In$_3$AsSSe$_2$ (100) (Pmn2$_1$), 4.1 Å thick film by HSE06 -> electron affinity 3.49 eV
scandium gallium aluminum nitride Sc$_2$Ga$_3$AlN$_6$ (P2/m), neutral Sc monovacancy (V$_{\mathrm{Sc}}$), calculated in a cell of 24 atoms by r2SCAN -> mean outward shift of the defect site's first shell of neighbours 0.050 Å, largest shift of a host atom 0.150 Å